1. Zr2P2O in C2/m: HISS+SOC calculated band gap 0.00 eV
2. Cs2MgCl4 in I4/mmm, on the lattice of Cs2CdCl4: MN12-SX calculated smallest direct gap 5.332 eV
3. VCuNi in P-6m2, on the lattice of VPtNi: DFT-PBEsol lowest optical phonon at the zone centre (negative if imaginary) -141.1 cm⁻¹
4. Fe5Ni3 in R32: PET-OMat-S (machine-learned potential) (remark: without LO-TO splitting) highest zone-center phonon frequency 357 cm⁻¹
5. Zr2CO in Pmma, on the lattice of Zr2CN: BEEF-vdW calculated band gap 0.00 eV
6. Ba2CoAgC in P4/mmm, at 6 GPa: BLYP density of states within about 0.2 eV of the Fermi level 0.581 states/eV per atom
7. Rb2InLuS4 in P2/m: SevenNet-l3i5 (machine-learned potential) bulk modulus 43 GPa
8. Cs2RbRhF6 in R-3: HSE12 (remark: doubtful: it includes the strain energy of another functional's geometry) energy of mixing from Cs3RhF6 and Rb3RhF6 in the R-3 structure -20.71 meV/atom
9. LaAgCdP2 in P3m1: DFT-HSE06 calculated band gap 1.20 eV
10. CaAgCuSi2 in I-4m2, at 1.5 GPa: DFT-r2SCAN change in volume -1.583 %
11. monoclinic fergusonite lutetium orthoniobate, +2% biaxial strain in the (001) plane: DFT-PBEsol lowest optical phonon at the zone centre (negative if imaginary) 99.79 cm⁻¹
12. NiAl (nickel monoaluminide) in P2_13: DFT-PBEsol formation energy -0.65 eV per atom [expt.: NiAl (Pm-3m): formation enthalpy -28.1 kcal/mol, or -0.609 eV/atom (298 K)]
13. Cs2Pb2STe2 in C2/m: DFT (LDA) (remark: doubtful: it relaxed to a cell whose proportions differ from the given one's by over 8%) volume 39.6 Å³ per atom
14. Ta2Al3 in Fdd2: PET-OMAD-S (machine-learned potential) volume 15.9 Å³ per atom
15. CdCN2 (cadmium carbodiimide) in R-3m: DFT-r2SCAN density 7.231 g/cm³, mean distance to the nearest neighbour 1.954 Å, lattice constant a 2.692 Å, lattice constant c 16.73 Å, mean distance from the C site to its 6 nearest neighbours 1.784 Å
16. LaSc2O4I in P4/mmm: DFT-HSE06 formation energy -3.17 eV per atom